{"formula": "HfSSe", "sg": "R3m, no. 160", "case": "under uniaxial strain of +2.4% in the [1-100] direction", "xc": "PBE+D3(BJ)", "ΔE vs. the undeformed cell [meV per atom]": 4.815, "uniaxial normal stress (compression negative) [GPa]": 2.873}
{"formula": "cubic perovskite lanthanum gallate", "xc": "r2SCAN", "remark": "doubtful: it includes the strain energy of another functional's geometry", "ΔE relative to R-3c [meV per atom]": 41.93}